Simulation summary

Task: estimate the r²SCAN result for Ge 3d core electrons in Fe2P-type Pt₂Ge [P-62m] (reference: germanium, in space group 227).
Answer: EB referred to the Fermi level 29.39 eV, core-level shift (CLS) 0.03 eV, core-level shift in the initial-state approximation 0.35 eV and final-state screening contribution to the chemical shift -0.32 eV

Q: What does r²SCAN give for Cu 2p core electrons in L1₁-ordered PtCu (reference: copper, in space group 225)?
A: The EB referred to the Fermi level is 932.17 eV, the core-level shift (CLS) is -0.53 eV, the core-level shift in the initial-state approximation is -0.70 eV and the final-state screening contribution to the chemical shift is 0.17 eV.

Q: What does r²SCAN give for O 1s core electrons in CaMn₃V₄O₁₂ [C2/m] (reference: IrO2, in space group 136)?
A: The EB referred to the Fermi level is 529.64 eV, the core-level shift (CLS) is -0.36 eV, the core-level shift in the initial-state approximation is -0.72 eV and the final-state screening contribution to the chemical shift is 0.36 eV.

Q: What does r²SCAN give for Mo 3d core electrons in MoAl₅ [P6₃22] (reference: molybdenum, in space group 229)?
A: The EB referred to the Fermi level is 227.13 eV, the core-level shift (CLS) is -0.77 eV, the core-level shift in the initial-state approximation is -0.66 eV and the final-state screening contribution to the chemical shift is -0.11 eV.

Q: What does r²SCAN give for Cu 2p core electrons in Sr₂Cu₂O₅ [Pbam] (reference: copper, in space group 225)?
A: The EB referred to the Fermi level is 931.94 eV, the core-level shift (CLS) is -0.76 eV, the core-level shift in the initial-state approximation is 0.58 eV and the final-state screening contribution to the chemical shift is -1.34 eV.

Q: What does r²SCAN give for Hf 4f core electrons in B1 HfC (reference: hafnium, in space group 194)?
A: The EB referred to the Fermi level is 14.00 eV, the core-level shift (CLS) is -0.20 eV, the core-level shift in the initial-state approximation is -0.98 eV and the final-state screening contribution to the chemical shift is 0.78 eV.

Q: What does r²SCAN give for the Fe 2p core level of FeCu2Al7 [P4/mnc] (reference: LaFePO, in space group 129)?
A: The EB referred to the Fermi level is 706.81 eV, the core-level shift (CLS) is 0.01 eV, the core-level shift in the initial-state approximation is -0.14 eV and the final-state screening contribution to the chemical shift is 0.15 eV.

Q: What does r²SCAN give for Ru 3d core electrons in L12 NbRu₃ [Pm-3m] (reference: ruthenium, in space group 194)?
A: The EB referred to the Fermi level is 279.36 eV, the core-level shift (CLS) is -0.64 eV, the core-level shift in the initial-state approximation is -0.63 eV and the final-state screening contribution to the chemical shift is 0.00 eV.

Task: estimate the r²SCAN result for Ga 2p core electrons in LaPdGa₆ [P4/mmm] (reference: gallium, in space group 64).
Answer: EB referred to the Fermi level 1116.42 eV, core-level shift (CLS) 0.02 eV, core-level shift in the initial-state approximation 0.02 eV and final-state screening contribution to the chemical shift 0.00 eV

Q: What does r²SCAN give for the Pd 3d core level of Cr3PdN [P-4m2] (reference: palladium, in space group 225)?
A: The EB referred to the Fermi level is 336.15 eV, the core-level shift (CLS) is 1.07 eV, the core-level shift in the initial-state approximation is 0.48 eV and the final-state screening contribution to the chemical shift is 0.59 eV.

Task: estimate the r²SCAN result for As 3d core electrons in In₂SbAs [P-4m2] (reference: arsenic, in space group 166).
Answer: EB referred to the Fermi level 40.31 eV, core-level shift (CLS) -1.39 eV, core-level shift in the initial-state approximation -1.29 eV and final-state screening contribution to the chemical shift -0.10 eV

Q: What does r²SCAN give for the B 1s core level of beta-MoB2 [R-3m] (reference: ZrB2, in space group 191)?
A: The EB referred to the Fermi level is 188.05 eV, the core-level shift (CLS) is 0.15 eV, the core-level shift in the initial-state approximation is 0.22 eV and the final-state screening contribution to the chemical shift is -0.06 eV.